IrNiSi2 (iridium nickel silicide) (space group Pmm2, No. 25), (110) facet, d_slab = 6.7 Å
functional: DFT (PBE)
workfunction: 4.8 eV

B27 TiSi, (010) facet, d_slab = 5.4 Å
functional: DFT (PBEsol)
workfunction: 4.2 eV

TiMo2 intermetallic (space group Fmmm, No. 69), (001) facet, d_slab = 6.6 Å
functional: DFT (LDA)
workfunction: 4.8 eV

Fe2PtNi (space group Pmmm), (110) surface, 8.5 Å film
functional: DFT (PBEsol)
workfunction: 5.1 eV

Ti3Nb2N5 (titanium niobium nitride) (space group Immm, No. 71), (001) facet, d_slab = 7.6 Å
functional: DFT (PBE)
workfunction: 3.4 eV

TaAs (tantalum arsenide) (space group I4_1md, No. 109), (100) facet, d_slab = 5.2 Å
functional: DFT (r2SCAN)
workfunction: 4.7 eV

CoNi2Al3 intermetallic (space group P-3m1, No. 164), (10-10) facet, d_slab = 17.5 Å
functional: r²SCAN+rVV10
workfunction: 4.5 eV

Sr2VO4, (001) film, about 13 Å thick, with Ca for the outermost Sr
functional: DFT (PBEsol)
workfunction: 2.6 eV